Computed values

Q: What does DFT-HSE06 give for calcium thorium nitride (CaThN2) [I41/amd]?
A: The calculated VBM–CBM gap is 1.90 eV.

Task: estimate the PBE0 result for Mg6CdMnGa8Al8O32 [P1].
Answer: volumetric mass density 4.82 g/cm³ and formation energy ΔEcp relative to the most competing phases 22 meV atom⁻¹

Task: estimate the r2SCAN+rVV10 result for hafnium nitride [P63/mmc].
Answer: volumetric mass density 13.85 g/cm³, cohesive energy per atom 7.75 eV/atom and electronic density of states at the Fermi level N(EF) 0.103 per eV per atom
In the lab, HfN (Fm-3m) shows a density of 14 g/cm³ (theoretical density). In the lab, HfN (cubic, Fm-3m) shows a cohesive energy of 7.57 eV per atom (atomization energy from thermochemical data at 298 K).

Q: What does r2SCAN+rVV10 give for scandium aluminum arsenide (ScAl13As14) [R3]?
A: The calculated VBM–CBM gap is 1.83 eV.

Task: estimate the DFT-r2SCAN result for MgCuAl2GeAs3S2 [C222].
Answer: elastic shear modulus 34 GPa and Young's modulus E 88 GPa

Q: What does DFT-r2SCAN give for the (001) surface plane of intermetallic YNi3Zn9 [C2/m] (different surface termination, without spin polarization)?
A: The surface energy is 1.33 J m⁻².

Task: estimate the HSE06, with the vacuum from r2SCAN result for the (10-12) surface plane of AcO(NO3) [P-62c].
Answer: HSE06 ionisation potential (IP) for the lowest-energy facet 6.08 eV

Task: estimate the RPBE result for the (001) surface plane of intermetallic Pd2Cd3 [Immm] (remark: relaxed again to a volume 10% larger than its try's).
Answer: hydrogen adsorption energy calculated with the RPBE functional 0.47 eV

Q: What does r2SCAN+rVV10 give for K2VSbSe2S3 [P21/m]?
A: The total magnetic moment per atom is 0.00 μB per atom.

Q: What does band alignment (HSE06, as a correction to r2SCAN) give for the (100) surface plane of gadolinium tantalate [P21/c] (remark: about 1.4 eV more on a face of like energy)?
A: The Ev(cubic SiC) − Ev at the HSE06 level is 0.04 eV and the HSE06 limiting barrier height for carriers from cubic SiC at the most stable facet is 0.04 eV.

Q: What does DFT-r2SCAN give for clinopyroxene magnesium metagermanate [C2/c]?
A: The elastic shear modulus is 74 GPa and the Young's modulus E is 186 GPa.

Task: estimate the r2SCAN+rVV10 result for the (001) surface of Rb4AsBr3 [P21].
Answer: surface energy 0.14 J m⁻²

Task: estimate the r2SCAN+U result for MnVO3 [P-1].
Answer: bulk modulus 166 GPa

Q: What does r2SCAN+rVV10 give for lead cadmium sulfide (Pb2CdS3) [P21/m]?
A: The elastic shear modulus is 27 GPa and the Young's modulus E is 71 GPa.

Task: estimate the DFT-PBEsol result for yttrium indium nitride (Y7InN7) [P4/mmm].
Answer: E_f -1.66 eV/atom

Task: estimate the r2SCAN+rVV10 result for cesium zirconium nitride (Cs4Zr9N12) [P-1].
Answer: total magnetic moment per atom 0.00 μB per atom

Task: estimate the r2SCAN+rVV10 result for intermetallic IrZnAl2 [Fm-3m].
Answer: calculated VBM–CBM gap 0.00 eV

Q: What does r2SCAN+U give for Ca4Ni3V(P2O7)4 [P1]?
A: The volumetric mass density is 3.58 g/cm³ and the formation energy ΔEcp relative to the most competing phases is 24 meV atom⁻¹.

Task: estimate the DFT-r2SCAN result for titanium tantalum sulfide (TiTaS) [Pmm2].
Answer: elastic shear modulus 76 GPa and Young's modulus E 186 GPa

Task: estimate the r2SCAN+rVV10 result for lithium bismuth sulfide (LiBi4S7) [P-3m1].
Answer: elastic shear modulus 18 GPa and Young's modulus E 47 GPa

Task: estimate the DFT-r2SCAN result for beta-yttrium disilicate.
Answer: total magnetic moment per atom 0.00 μB per atom

Task: estimate the r2SCAN+rVV10 result for thallium titanium sulfide (Tl4TiS4) [P-1].
Answer: volumetric mass density 7.34 g/cm³ and cohesive energy per atom 3.78 eV/atom

Task: estimate the DFT-r2SCAN result for the neutral V_Ni defect in intermetallic TiNiPt2 [P4/mmm] (nickel-rich environment).
Answer: defect formation energy 1.52 eV

Task: estimate the TASK result for LaY3Hf2Ta2N10 [P1].
Answer: calculated VBM–CBM gap 1.05 eV